First-principles data

BLYP predicts that neutral selenium on the silver site (SeAg) (site 3 of 3) in silver tin selenide (Ag5SnSe6) (C2/m) (36-atom cell, from the pure elements) (remark: doubtful: it includes the strain energy of another functional's geometry) has a defect formation energy of 0.82 eV.
DFT (PBEsol) gives a neutral aluminum vacancy defect (VAl) (site 2 of 2) in Al2Ga6AsSb7 (P3m1) (48-atom cell, from the pure elements) a defect formation energy of 1.95 eV.